[r2SCAN+rVV10//rev-vdW-DF2] reaction Zr(CH3)2(Cp)* → Zr(CH3)2* + (Cp)* on Al-terminated D023-ZrAl3(110) (remark: this method puts whole depositions too far uphill): reaction energy with each species adsorbed separately = 0.69 eV
[hybrid DFT (HSE06)] rhombohedral AlF3, lead atom occupying an aluminum lattice site (remark: this method missed its lab check on levels): zero-phonon line for electron capture in charge state 0 = 5.49 eV, dFC (electron capture, initial charge state 0) = 1.76 eV, mean phonon energy ħω for electron capture at q = 0 = 75 meV, classical barrier for nonradiative electron capture in the 0 charge state = 1.97 eV, peak emission energy Eem for electron capture at charge 0 (if radiative) = 3.73 eV, spectral width of the emission at T = 300 K (e⁻ capture, initial q = 0) = 0.91 eV
[DD-PBE0 on HSE06 geometries] 4H-SiC [P63mc], Be on Si's site next to interstitial O, 4H polytype, charge -1, spin 1/2, on the quasi-cubic site of Si, about Cs symmetry, nucleus: Si with 1 O at 1.67 Å and 3 C at 1.83 to 1.87 Å, 2.49 Å from the atom with the most spin: integrated spin magnetization in the atom's Voronoi volume = 0.015 electrons
[r2SCAN on HSE06 geometries] ferroelectric orthorhombic HfO2, scandium atom occupying a hafnium lattice site paired with a magnesium atom occupying a hafnium lattice site, charge 0, spin 1/2, about C1 symmetry (remark: a lower, rearranged state exists; the electron may be partly the host's own): total net spin on hafnium atoms = -0.03 electrons, total net spin on magnesium atoms = 0.00 electrons, total net spin on oxygen atoms = 1.03 electrons, total net spin on scandium atoms = 0.00 electrons
[PBEsol on r2SCAN+rVV10 geometries] free-standing SnO2 in the rutile structure (P42/mnm, (110) slab, thickness = 4 cation layers), 2×1 cell, with 4 HF taken up on each face per 43 Å² cell (remark: not checked against measurements): E_surf (mean of both faces, relative to the crystal and free HF at 0 K) = -0.74 J/m², 0 K formation energy E_f relative to bulk rutile (P42/mnm) and HF(g) = -249.0 meV per cation, adsorption energy per HF relative to the bare film (negative if favorable) = -1.260 eV
[RPBE//rev-vdW-DF2] reaction MoH2Cp2(g) + Si2H6(g) → MoSi2(s) + 2 CpH(g) + 3 H2(g) (remark: this method missed its lab check, putting depositions too far uphill): ZPE-uncorrected reaction energy (electronic energies only) = -1.64 eV, reaction free energy at 200 °C with each gas at 1 bar = -3.38 eV, reaction free energy at 300 °C with each gas at 1 bar = -3.73 eV, reaction free energy at 400 °C with each gas at 1 bar = -4.09 eV
[HSE06 on r2SCAN geometries] indium gallium oxide (amorphous, 1 In per 2 Ga), O atom (bonded to 1 In and 2 Ga at 1.81 to 2.21 Å), defect-free, quenched sample 6 (remark: such values missed their lab check; a learned potential made the glass): C_Q(¹⁷O) = 5.60 MHz
[r2SCAN + Kubo-Greenwood on PBEsol geometries] amorphous phase of Co50W50, melt-quenched, begun with parallel moments, atoms at rest (remark: the same calculation in PBEsol missed its lab check on glasses; this functional tends to overestimate metals' moments; a learned potential made the glass): ρ_res of the spin channel aligned with the starting moments alone = 260 μΩ·cm, residual resistivity of the spin channel antiparallel to the starting moments = 300 μΩ·cm
[DFT (r2SCAN)] amorphous Ga-Zn oxide (Ga:Zn = 1:1), Ga atom (bonded to 5 O; 2.15 Å from the defect) at an O vacancy holding one H (charge -1; as H on metal; the missing O was bonded to 1 Ga and 3 Zn; nearest metals Zn at 1.7 Å, Zn at 1.9 Å, Ga at 2.2 Å, Zn at 2.6 Å and Ga at 3.2 Å) (remark: such values missed their lab check; a learned potential made the glass; metals trap two of the electrons): C_Q (e²qQ/h) of ⁷¹Ga = -4.3 MHz, asymmetry parameter of the nuclear quadrupole interaction = 0.27
[LAK + Landauer transport] interstitial C at the asymmetric 35.4° grain boundary (1 -4 1)/(-11 -4 5) (Σ27) in bcc W, site ranked 26 of 77 from the most stable by a learned potential, 0.78 solute atoms per nm² (remark: the same calculation in r2SCAN missed its lab check on pure metals' clean boundaries): additional specific resistance due to the solute = 0.093 fΩ m², resistance–area product (RA) = 1.75 fΩ m², mean probability of electron backscattering into the (1 -4 1) grain for incidence from that grain = 57.5 %, mean probability of electron backscattering into the (-11 -4 5) grain for incidence from that grain = 55.9 %, G/A (Landauer) = 0.3243 ×10¹⁵ S/m²
[r2SCAN+rVV10] Al2SeTe2 quintuple layer of α-In2Se3 type (Te-Al-Te-Al-Se from the top), relaxed from a polar start, fourfold metal below and sixfold above (remark: not checked against measurements; another form is lower than the polar one): Al–Se bond length at 4-coordinated Al = 2.51 Å, Al–Te bond length at 4-coordinated Al = 2.53 Å, minimum Al–Te distance for 6-fold coordinated Al = 2.68 Å, largest Al–Te interatomic distance for Al with 6 neighbours = 2.86 Å
[r2SCAN+rVV10] short-circuited Cu(001)/PbTiO3(001)/Cu(001) capacitor with a tetragonal P4mm film, 16 cation planes thick, ending in TiO2 below and PbO above, fcc Cu strained to fit the film, abrupt single-domain model, polarized toward the top interface, reached by spontaneous reversal from the opposite polarity, planes counted from the interface that the polarization points away from (remark: not checked against measurements; the electrode is strained by up to 8.7%): Fermi-level density of states of cation layer 7 = 6.3e-06 per eV per cation, Fermi-level density of states of cation layer 8 = 2e-07 per eV per cation, Fermi-level density of states of cation layer 9 = 3.8e-06 per eV per cation, Fermi-level density of states of cation layer 10 = 2.2e-06 per eV per cation, Fermi-level density of states of cation layer 11 = 7.9e-05 per eV per cation, Fermi-level density of states of cation layer 12 = 0.00011 per eV per cation
[r2SCAN ΔSCF on r2SCAN+rVV10 geometries] bare Co(0001) surface, O atom (in CO; bonded to C; one of 2 alike) of the adsorbed product of the step Co(C5H5)(CO)* → Co(C5H5)* + CO* (earlier: CoCp(CO)2 dissociates at its bond to CO), coverage 1.19 per nm² (remark: not checked against measurements; the product may have lower forms): ΔEB(O 1s) + Φ(adsorbate-free surface), relative to gaseous (C5H5)Co(CO)2, O bonded to C = -1.99 eV, initial-state part of the O 1s shift (relative to O bonded to C in gaseous CoCp(CO)2, after adding the adsorbate-free surface's work function) = 0.58 eV, final-state (screening) part of the O 1s shift (relative to O bonded to C in gaseous CoCp(CO)2, after adding the adsorbate-free surface's work function) = -2.57 eV
[DFT (r2SCAN)] Ge, substitutional sulfur atom paired with a substitutional aluminum atom, in its lowest form at each charge: relaxation volume in charge state 0 = 5.4 Å3, biaxial strain coefficient of the formation energy, (001) plane, tensile strain positive, charge state q = 0 = -32 meV/%, minimum ∂E_form/∂ε over orientations, uniaxial tension along [110] with lateral relaxation, charge state 0 = -37 meV/%, highest slope of formation energy vs. tensile strain among defect orientations, uniaxial stress along [110], charge 0 = 6 meV/%
[PBE0-D3(BJ) on r2SCAN+rVV10 geometries] HfSiO4 glass, reaction Si-O + NH3 → Si-NH2 + H-O of one molecule with one Si-O bond, lowest found in a search over such bonds (remark: the same calculation in r2SCAN+rVV10 missed its lab check on reaction energies; a learned potential made the glass; the search is unsure in glasses with a metal): ΔE_rxn (vs. free molecule + empty glass, negative = favourable) = -0.59 eV
[CCSD(T)//ωB97X-D3(BJ)] gas-phase EI fragmentation SeH(NiPr2) + e⁻ → [NiPr2]⁺ (rearrangement ion) + SeH + 2e⁻ (remark: not checked against measurements): thermodynamic energy threshold E_thr at 0 K = 6.63 eV